Calculations on monoclinic ordered Hf$_{0.25}$Ti$_{0.75}$Si [No. 6] with DFT (LDA) yield an E$_{form}$ of -0.9 eV atom⁻¹.

With DFT-PBEsol, we obtain for Ga5NP2As2 [R3m] an E$_{form}$ of -0.2 eV atom⁻¹.